r2SCAN meta-GGA gives interstitial S (Sᵢ) diffusion in orthorhombic molybdenum mononitride (space group No. 62) (host N pushed off its site and replaced by S in the relaxed initial state) (remark: not checked against measurements; the small cell strains the interstitial, raising its energy; the barrier along one axis is at rougher settings; a lower path may have been missed) a [010] migration barrier ΔE_mig without zero-point vibrational energy (ZPVE) of 4.55 eV and a [010] migration barrier ΔE_mig including zero-point vibrational energy (ZPVE) of 4.52 eV.

rev-vdW-DF2 gives oxygen interstitial in the subsurface region of PtSi(011) (Si-terminated) (axes b < a < c, 1.3 O atoms/nm², most stable site 2.37 to 4.73 Å deep) (remark: this method missed its lab check on pure metals) an oxygen absorption energy from H₂O gas with release of H₂ gas (positive = endothermic) of 1.69 eV.

r2SCAN+rVV10 gives the band of the rock of CH2 bonded to C and two Ru (the 3rd highest in wavenumber of 3 such; one mode per cell) at the reacting site after the step Et* → CH2=CH2* + H* (earlier: Et is adsorbed alone) on clean Ru(0001) (simulation cell of 1.0 nm²) (remark: such values missed their lab check in r2SCAN+rVV10; the product may have lower forms) a harmonic wavenumber of 697 cm⁻¹ and a harmonic freq. (deuterated, H → D) of 513 cm⁻¹.

PBEsol ΔSCF on r2SCAN+rVV10 geometries predicts that a C atom (in C9H9O3Ru; bonded to O and Ru) of the adsorbed product of the step Ru(dmbd)(CO)3 → C9H9O3Ru* + H* (Ru(dmbd)(CO)3 dissociates at a C-H bond of one of the diene's methyls; dmbd = 2,3-dimethylbutadiene) on Pt(111) with one fcc-bound O atom per four top-layer Pt atoms (2×2 periodicity) (surface coverage 0.94 nm⁻²) (remark: not checked against measurements; the program warned about the relaxation's electronic state; the product may have lower forms) has a chemical shift ΔEb of the C 1s photoelectron line, aligned to vacuum by adding the pre-adsorption work function and referred to C attached to O and Ru in gas-phase Ru(dmbd)(CO)₃ of -0.81 eV.